Calculated properties

DFT-r2SCAN gives Hf on In's site near the interface of amorphous HfO2 on amorphous In3GaZn2O8 (2.4 Å into the amorphous In3GaZn2O8 from interface 1, at a site bonded to 6 O) (remark: one site in one model; shallow levels aren't counted) a q for E$_{VBM}$ ≤ E$_{F}$ ≤ E$_{CBM}$ in a-In$_{3}$GaZn$_{2}$O$_{8}$ of 1 e.